{"compound": "Bi–GaP (001) interface", "method": "r2SCAN meta-GGA", "interfacial energy [J m⁻²]": 0.806}
{"compound": "bcc Na (110) on top of hexagonal Nb2AlC (0001)", "method": "r²SCAN+rVV10", "work of separation [J m⁻²]": 1.48, "shortest interatomic distance across the interface [Å]": 3.05, "work function difference (Na minus Nb2AlC) [eV]": -1.84}
{"compound": "InSe on PbI2", "method": "r²SCAN+rVV10 with HSE06 band edges", "CBO (InSe − PbI2) [eV]": 0.183}
{"compound": "Sb on InAlAs2(001)", "method": "r2SCAN meta-GGA", "interfacial energy [J m⁻²]": 0.484}
{"compound": "I41/amd In2S3(001) on Pm-3m SrTiO3(100)", "method": "r²SCAN+rVV10", "work of separation [J m⁻²]": 1.03, "shortest interatomic distance across the interface [Å]": 2.22, "interface dipole barrier [eV]": 2.96}
{"compound": "monolayer SbI3 stacked on monolayer antimonene", "method": "r²SCAN+rVV10 with HSE06 band edges", "CBO (SbI3 − antimonene) [eV]": -0.596}
{"compound": "I-42d CdGeAs2(110) on Fm-3m NaF(100)", "method": "r²SCAN+rVV10 with HSE06 band edges", "VBO (CdGeAs2 − NaF) [eV]": 4.33, "CBO (CdGeAs2 − NaF) [eV]": -4.06}
{"compound": "CaO", "space_group": "Pm-3m", "method": "r²SCAN+rVV10", "mass per unit volume [g cm⁻³]": 3.85, "energy above the convex hull of competing phases [meV/atom]": 461, "cohesive energy per atom [eV/atom]": 5.35, "measured": "CaO (Fm-3m): density 3.4 g/cm³ (298 K), cohesive energy 253.9 kcal/mol (atomization energy per formula unit)"}
{"compound": "Tl (0001) on top of SrMoO4 (001)", "method": "r²SCAN+rVV10 with HSE06 band edges", "n-type barrier height [eV]": 0.699}
{"compound": "hexagonal Zn (0001) on top of orthorhombic Sr2PdO3 (001)", "method": "r²SCAN+rVV10", "shortest interatomic distance across the interface [Å]": 2.19, "interface dipole barrier [eV]": 2.01}
{"compound": "P63/mmc K3Bi(0001) on P-3m1 Ge2As2Te5(0001)", "method": "r²SCAN+rVV10", "work of separation [J m⁻²]": 0.413, "shortest interatomic distance across the interface [Å]": 3.38, "interface dipole barrier [eV]": -2.05}
{"compound": "zirconium nickel germanide (ZrNiGe)", "space_group": "Pnma, No. 62", "method": "r2SCAN meta-GGA", "total magnetic moment per atom [μB per atom]": 0.00}
{"compound": "hexagonal GaN (10-10)/orthorhombic MgSiN2 (100) heterojunction", "method": "r²SCAN+rVV10 with HSE06 band edges", "VBO (GaN − MgSiN2) [eV]": 0.689, "CBO (GaN − MgSiN2) [eV]": -1.70}
{"compound": "nickel platinum silicide (Ni2PtSi)", "space_group": "I4/mcm, No. 140", "method": "r²SCAN+rVV10", "Wad on Cu(111) (r²SCAN+rVV10) [J m⁻²]": 3.77, "r2SCAN+rVV10 interfacial energy with Cu(111) [J m⁻²]": 0.31, "r2SCAN+rVV10 wetting ratio with Cu(111)": 1.011}
{"compound": "InP–Hg0.375Zn0.625S0.0625Se0.9375 heterointerface on InP(110)", "method": "HSE06 with spin–orbit coupling", "remark": "this method failed a lab check: barrier for electrons", "CBO (Hg0.375Zn0.625S0.0625Se0.9375 − InP) [eV]": -0.423}
{"compound": "rhombohedral CsGeI3 (11-20) on top of tetragonal CuInS2 (101)", "method": "r²SCAN+rVV10", "work of separation [J m⁻²]": 0.339, "shortest interatomic distance across the interface [Å]": 2.90, "interface dipole barrier [eV]": -0.810}